compound & space group & system & experimental value & theory & calculated VBM–CBM gap [eV] \\
\hline
CdGeN2 & I-42d & - & - & RS-DDH & 1.98 \\
Sc4InGaS2 & P-6m2 & 1:1 superlattice & - & PBEsol+SOC & 0.00 \\
TaAlSi & Pmn21 & 2 + 2 superlattice & - & HSE & 0.00 \\
LaYZn2As2O2 & P4mm & 1:1 superlattice & - & LDA+U & 0.69 \\
Hf6CN & P312 & - & - & HSE & 0.00 \\
LaYIr2AlGa2 & Cm & 1:1 superlattice & - & vdW-DF-cx & 0.00 \\
HfTiV4Mo2N4 & Pmn2_1 & 2:2 superlattice & - & SG4 & 0.00 \\
MnRhCoGa & F-43m & - & - & SOGGA & 0.00 \\
Zr2TeSeS2 & P2/m & 2 + 2 superlattice & - & r²SCAN+D3(BJ) & 0.00 \\
Ca2AgN & Cmcm & - & - & HSE & 0.00 \\
Ba2GaNbO6 & Fm-3m & - & - & LDA & 3.38 \\
TaRh & Pmma & - & TaRh (phase not stated): band gap 0 eV (a metal, no gap) & AM05 & 0.00 \\